DFT results

Q: What does r²SCAN-D4//ωB97X-D3(BJ) give for the gas-phase dissociative ionization e⁻ + ReS → Re + S⁺ + 2 e⁻ (remark: not checked against measurements; a ground state's spin is unsure)?
A: The thermochemical reaction threshold ΔE(0 K) is 14.90 eV.

Task: estimate the ωB97M-V//ωB97X-D3(BJ) result for dissociative ionization of gaseous YCl by electron impact to give Y + Cl⁺ + 2 e⁻ (remark: not checked against measurements; an atom's spin-orbit lowering may be too small).
Answer: thermochemical reaction threshold ΔE(0 K) 18.20 eV

Task: estimate the B2GP-PLYP-D3(BJ)//ωB97X-D3(BJ) result for dissociative ionization of gaseous Pt(CO)₂(PH₃) by electron impact to give Pt(CO)(PH₃) + CO⁺ + 2 e⁻ (remark: not checked against measurements).
Answer: thermochemical reaction threshold ΔE(0 K) 15.08 eV

Q: What does r²SCAN-D4//ωB97X-D3(BJ) give for the gas-phase ion-pair formation e⁻ + Mg(iPr)Cl → Mg(iPr)⁺ + Cl⁻ + e⁻ (remark: not checked against measurements)?
A: The thermochemical reaction threshold ΔE(0 K) is 7.58 eV.

Task: estimate the r²SCAN-D4//ωB97X-D3(BJ) result for the gas-phase ion-pair formation e⁻ + hfac → CF3CCHC(O)CF3⁺ (rearranged) + O⁻ + e⁻ (parent molecule: the neutral radical of the hexafluoroacetylacetonato ligand) (remark: not checked against measurements).
Answer: thermochemical reaction threshold ΔE(0 K) 12.25 eV

Q: What does CCSD(T)//ωB97X-D3(BJ) give for the gas-phase dissociative electron attachment e⁻ + GeH3(tBu) → GeH2(tBu) + H⁻ (remark: not checked against measurements)?
A: The thermochemical reaction threshold ΔE(0 K) is 2.90 eV.

Task: estimate the B2GP-PLYP-D3(BJ)//ωB97X-D3(BJ) result for the gas-phase dissociative ionization e⁻ + ZnEt(iPr) → ZnEt + iPr⁺ + 2 e⁻ (remark: not checked against measurements).
Answer: thermochemical reaction threshold ΔE(0 K) 9.87 eV

Q: What does ωB97M-V//ωB97X-D3(BJ) give for the gas-phase dissociative ionization e⁻ + SH(OMe) → SH⁺ + OCH3 + 2 e⁻ (remark: not checked against measurements)?
A: The thermochemical reaction threshold ΔE(0 K) is 12.92 eV.

Q: What does ωB97M-V//ωB97X-D3(BJ) give for dissociative electron attachment to gas-phase Zr(NH₂)₂ producing Zr(NH₂)⁻ and NH₂ (remark: not checked against measurements; a ground state's spin is unsure; spin-contaminated)?
A: The thermochemical reaction threshold ΔE(0 K) is 3.81 eV.

Task: estimate the ωB97M-V//ωB97X-D3(BJ) result for the gas-phase ion-pair formation e⁻ + SMe → H2CS⁺ + H⁻ + e⁻ (parent molecule: methanethiyl radical) (remark: not checked against measurements).
Answer: thermochemical reaction threshold ΔE(0 K) 10.73 eV

Task: estimate the r²SCAN-D4//ωB97X-D3(BJ) result for the gas-phase dissociative ionization e⁻ + SeF6 → SeF5 + F⁺ + 2 e⁻ (remark: not checked against measurements).
Answer: thermochemical reaction threshold ΔE(0 K) 21.08 eV

Q: What does ωB97M-V//ωB97X-D3(BJ) give for the gas-phase DEA reaction RhCl₂(NH₂) + e⁻ → RhCl(NH₂) + Cl⁻ (remark: not checked against measurements; unsure, as CCSD(T) disagrees; a ground state's spin is unsure)?
A: The thermochemical reaction threshold ΔE(0 K) is -0.94 eV.

Task: estimate the r²SCAN-D4//ωB97X-D3(BJ) result for the gas-phase dissociative electron attachment e⁻ + GeH3(SiH3) → GeH2(SiH3) + H⁻ (remark: not checked against measurements).
Answer: thermochemical reaction threshold ΔE(0 K) 2.67 eV

Q: What does CCSD(T)//ωB97X-D3(BJ) give for the gas-phase ion-pair formation e⁻ + SiH(OH)3 → SiH(OH)2⁺ + OH⁻ + e⁻ (remark: not checked against measurements)?
A: The thermochemical reaction threshold ΔE(0 K) is 10.88 eV.

Q: What does ωB97M-V//ωB97X-D3(BJ) give for the gas-phase dissociative ionization e⁻ + BCl(NH2)2 → B(NH2)2⁺ + Cl + 2 e⁻ (remark: not checked against measurements)?
A: The thermochemical reaction threshold ΔE(0 K) is 11.04 eV.

Q: What does CCSD(T)//ωB97X-D3(BJ) give for the gas-phase ion-pair formation e⁻ + tBuI → tBu⁺ + I⁻ + e⁻ (parent molecule: tert-butyl iodide) (remark: not checked against measurements)?
A: The thermochemical reaction threshold ΔE(0 K) is 6.16 eV.

Q: What does PBE0-D3(BJ)//ωB97X-D3(BJ) give for the gas-phase dissociative ionization e⁻ + AsHPh → AsH⁺ + Ph + 2 e⁻ (remark: not checked against measurements)?
A: The thermochemical reaction threshold ΔE(0 K) is 12.71 eV.

Task: estimate the ωB97M-V//ωB97X-D3(BJ) result for the gas-phase dissociative ionization e⁻ + Hnacnac → CH3NHC(CH2)CHC(CH3)NCH3 + H⁺ + 2 e⁻ (parent molecule: N,N'-dimethyl-2,4-pentanediimine (enamine)).
Answer: thermochemical reaction threshold ΔE(0 K) 17.18 eV

Q: What does ωB97M-V//ωB97X-D3(BJ) give for the electron-induced heterolytic dissociation AlCl₂(NH₃) → AlCl₂⁻ + NH₃⁺ in the gas phase (remark: not checked against measurements)?
A: The thermochemical reaction threshold ΔE(0 K) is 8.81 eV.

Q: What does ωB97M-V//ωB97X-D3(BJ) give for the gas-phase dissociative electron attachment e⁻ + WCl5(OMe2) → WCl5⁻ + Me2O (remark: not checked against measurements)?
A: The thermochemical reaction threshold ΔE(0 K) is -2.73 eV.

Task: estimate the PBE0-D3(BJ)//ωB97X-D3(BJ) result for the gas-phase dissociative ionization e⁻ + BHCl → BH + Cl⁺ + 2 e⁻ (remark: not checked against measurements).
Answer: thermochemical reaction threshold ΔE(0 K) 17.75 eV

Task: estimate the CCSD(T)//ωB97X-D3(BJ) result for the HCN + H⁺ + 2e⁻ channel in the electron ionization of gas-phase HCNH (parent molecule: iminomethyl radical) (remark: not checked against measurements).
Answer: thermochemical reaction threshold ΔE(0 K) 14.31 eV

Task: estimate the CCSD(T)//ωB97X-D3(BJ) result for electron-impact cracking of InH(NH₂)₂ gas to In(NH₂)₂⁺ + H + 2e⁻ (remark: not checked against measurements).
Answer: thermochemical reaction threshold ΔE(0 K) 9.74 eV

Q: What does r²SCAN-D4//ωB97X-D3(BJ) give for the gas-phase dissociative ionization e⁻ + CdI → Cd⁺ + I + 2 e⁻ (remark: not checked against measurements)?
A: The thermochemical reaction threshold ΔE(0 K) is 10.05 eV.

Q: What does CCSD(T)//ωB97X-D3(BJ) give for the gas-phase dissociative ionization e⁻ + SiHBrI → SiHBr + I⁺ + 2 e⁻ (remark: not checked against measurements)?
A: The thermochemical reaction threshold ΔE(0 K) is 12.06 eV.

Task: estimate the PBE0-D3(BJ)//ωB97X-D3(BJ) result for dissociative electron attachment to gas-phase C₂F₅Br forming CF₃⁻ and CF₂Br (parent molecule: bromopentafluoroethane) (remark: not checked against measurements).
Answer: thermochemical reaction threshold ΔE(0 K) 2.18 eV

Q: What does B2GP-PLYP-D3(BJ)//ωB97X-D3(BJ) give for the gas-phase dissociative electron attachment e⁻ + Hf(iPr)(OMe)3 → Hf(iPr)(OMe)2⁻ + OCH3 (remark: not checked against measurements)?
A: The thermochemical reaction threshold ΔE(0 K) is 5.08 eV.

Task: estimate the ωB97M-V//ωB97X-D3(BJ) result for the gas-phase dissociative ionization e⁻ + PCl2(OiPr) → PCl2⁺ + OiPr + 2 e⁻ (remark: not checked against measurements).
Answer: thermochemical reaction threshold ΔE(0 K) 12.36 eV

Q: What does PBE0-D3(BJ)//ωB97X-D3(BJ) give for the gas-phase dissociative ionization e⁻ + AlMePh → AlPh + CH3⁺ + 2 e⁻ (remark: not checked against measurements)?
A: The thermochemical reaction threshold ΔE(0 K) is 11.97 eV.

Q: What does r²SCAN-D4//ωB97X-D3(BJ) give for the gas-phase dissociative ionization e⁻ + Mo(NtBu)2Me2 → Mo(NtBu)2Me⁺ + CH3 + 2 e⁻ (remark: not checked against measurements)?
A: The thermochemical reaction threshold ΔE(0 K) is 9.22 eV.

Task: estimate the r²SCAN-D4//ωB97X-D3(BJ) result for the gas-phase ion-pair formation e⁻ + La(SH)3 → La(SH)2⁺ + SH⁻ + e⁻ (remark: not checked against measurements).
Answer: thermochemical reaction threshold ΔE(0 K) 7.38 eV

Q: What does ωB97M-V//ωB97X-D3(BJ) give for the gas-phase dissociative ionization e⁻ + IrCp(PH3) → Ir(PH3)⁺ + Cp + 2 e⁻ (remark: not checked against measurements)?
A: The thermochemical reaction threshold ΔE(0 K) is 10.50 eV.